Simulation summary

Task: estimate the PBEsol result for C6GeSi3 (space group Cm).
Answer: calculated VBM–CBM gap 0.47 eV

Q: What does LDA give for Ga2InTi (space group P4/mmm)?
A: The formation energy from the elements is -0.23 eV atom⁻¹.

Q: What does PBEsol give for lithium zinc phosphide (LiZnP) (space group P4/nmm)?
A: The electron effective mass m* is 0.44 m₀.

Task: estimate the rVV10 result for Cu2Mg3O6Zn (space group Pm).
Answer: cell volume per atom 12.2 Å3/atom

Q: What does HSEsol give for α-VIr (space group Cmmm) (-1.5% uniaxial strain along [100]) (remark: without LO-TO splitting)?
A: The highest phonon wavenumber at q = 0 (without LO–TO splitting) is 410 cm-1.

Q: What does r²SCAN give for B6NbSc2 (space group P6/mmm)?
A: The 300 K lattice-scattering resistivity in the basal plane is 8.348 μΩ·cm, the e-ph resistivity at room temperature (I ∥ c) is 9.787 μΩ·cm, the electron-phonon coupling parameter is 0.247 and the electron MFP at room temperature is 18.39 nm.

Task: estimate the PBEsol result for TiAg2 (space group P4/nmm).
Answer: product of resistivity and electron mean free path along the c direction 10.04 10⁻¹⁶ Ω m²

Q: What does rVV10 give for Br2ISc (space group C2/m) (at 2 GPa) (remark: without LO-TO splitting)?
A: The highest phonon wavenumber at q = 0 (without LO–TO splitting) is 267 cm-1.

Task: estimate the PBEsol result for IrRhY2 (space group Fm-3m).
Answer: intrinsic resistivity at 300 K 6.2 μΩ·cm

Task: estimate the HSE12 result for Bi5Ga3In2 (space group I-4m2) (+0.8% biaxial strain in the (100) plane).
Answer: cell volume per atom 34.6 Å3/atom

Q: What does r²SCAN give for BPbTi3 (space group Pm-3m) (on the lattice of Ti3GaB)?
A: The mean NN distance is 2.292 angstrom and the mean Pb-site bond distance (CN = 12) is 2.993 angstrom.

Task: estimate the r²SCAN result for AlBi2Ga3Sb2 (space group Fmm2).
Answer: density 6.107 g/cm^3, mean NN distance 2.691 angstrom, lattice constant a 8.829 angstrom, lattice constant b 8.833 angstrom, lattice constant c 12.52 angstrom and average bond length from Ga to its 4 closest atoms 2.704 angstrom

Q: What does SevenNet-l3i5 (machine-learned potential) give for BiInSe2 (space group R3m)?
A: The cell volume per atom is 31.1 Å3/atom.

Task: estimate the r²SCAN result for B4TaV (space group P6/mmm) (on the lattice of ScVB4).
Answer: mean NN distance 1.971 angstrom and mean Ta-site bond distance (CN = 12) 2.468 angstrom

Q: What does SCAN+rVV10 give for CoHf2 (space group I4/mcm)?
A: The cell volume per atom is 17.2 Å3/atom.

Task: estimate the PBEsol result for ClHNa2O (space group P21/m).
Answer: cell volume per atom 15.0 Å3/atom

Task: estimate the HSE06 result for BeHg2Se5Zn2 (space group I-4m2).
Answer: min. optical phonon freq. at Γ (imag. as negative) 26.97 cm-1

Q: What does HSE06 give for AlAs3CdGeInSb (space group P1)?
A: The cell volume per atom is 26.8 Å3/atom.

Q: What does r²SCAN give for HfIrMoZr (space group F-43m)?
A: The lattice constant a is 6.563 angstrom, the density is 13.11 g/cm^3 and the mean NN distance is 2.842 angstrom.

Task: estimate the r²SCAN result for Cd2O7Zn5 (space group R3m).
Answer: formation energy from the elements -1.45 eV atom⁻¹

Task: estimate the PBEsol result for Cd4Se2STe (space group Pm) (remark: doubtful: the gap is so narrow that the bands may be inverted).
Answer: electron effective mass m* 0.05 m₀

Task: estimate the r²SCAN result for RbNa2TaSe4 (space group I-42m).
Answer: calculated VBM–CBM gap 2.38 eV

Q: What does r²SCAN give for Lu10CuAu (space group I4/mmm)?
A: The density is 10.48 g/cm^3, the mean NN distance is 3.191 angstrom, the lattice constant a is 4.826 angstrom, the lattice constant c is 27.36 angstrom and the mean distance between the Lu site and its first-shell neighbors is 3.410 angstrom.

Task: estimate the r²SCAN result for IrPt3Si2 (space group P-4m2).
Answer: min. optical phonon freq. at Γ (imag. as negative) 95.44 cm-1